According to rev-vdW-DF2, SiH2CH3 adsorbed on the Si-terminated Mo3Si(110) surface precovered with 17.7 Si atoms/nm² (1.35 nm² of surface per periodic cell) (remark: the search may have missed a lower arrangement of the layer) has a net Bader charge on the adsorbate of 0.18 e, a work function change on adsorption of -0.23 eV and a highest harmonic wavenumber of the adsorbate of 3016 cm-1.
At the rev-vdW-DF2 level, NH3 adsorbed on a (110) molybdenum surface already carrying 2.3 acetylacetonate groups per square nanometer (1.75 nm² cell, acac: acetylacetonate) (remark: the layer has a lower arrangement that the search missed) shows a net Bader charge on the adsorbate of 0.09 e, a work function change on adsorption of -0.15 eV and a highest harmonic wavenumber of the adsorbate of 3426 cm-1.
According to r²SCAN+rVV10, trimethylchlorosilane (TMCS) adsorbed on clean Ag(111) (molecular adsorption, coverage 0.87 nm⁻²) has a net Bader charge on the adsorbate of -0.02 e and a work function change on adsorption of -0.77 eV.
At the rev-vdW-DF2 level, Rh(cyclo[C(CHCH3)CHCHCHCH])(cod) adsorbed on Rh(211) (cod: 1,5-cyclooctadiene) (remark: a bond is so stretched that an adsorbate may be little more than its pieces; an adsorbate's ring lies on the surface, and has nearly left its metal; some starts fell apart, so it may be short-lived) shows a net Bader charge on the adsorbate of -0.37 e, a work function change on adsorption (one adsorbate per 1.78 nm²) of -1.06 eV and a highest harmonic wavenumber of the adsorbate of 3107 cm-1.